formula; case; theory; remark; result
antiparallel bilayer of GaSe-type AlSe on ZrS2 midway between AbC AccA and AbC BaaB stacking; stacking notation starts at the bottom, capitals mark anions, common in-plane lattice imposed on the layers; rev-vdW-DF2; "not checked against measurements; sensitive to the choice of valence shells"; "energy relative to AbC AccA stacking 19.68 meV per unit cell; interlayer spacing d (between the facing atomic planes) 3.207 angstrom"
bilayer of GaSe-type Ga2SSe (Se-Ga-Ga-S from the bottom) on SnS2 in AbC CbbC stacking; stacking notation starts at the bottom, capitals mark anions, common in-plane lattice imposed on the layers; r2SCAN+rVV10; not checked against measurements; "energy relative to AbC AccA stacking 68.74 meV per unit cell; interlayer spacing d (between the facing atomic planes) 3.848 angstrom; electrostatic potential difference (vacuum above minus vacuum below) -207.0 mV"
bilayer of GaSe-type GaInS2 (S-In-Ga-S from the bottom) on HfSe2 midway between AbC AccA and AbC BaaB stacking; stacking notation starts at the bottom, capitals mark anions, common in-plane lattice imposed on the layers; optB86b-vdW; "not checked against measurements; sensitive to the choice of valence shells"; "energy relative to AbC AccA stacking 20.10 meV per unit cell; interlayer spacing d (between the facing atomic planes) 3.153 angstrom"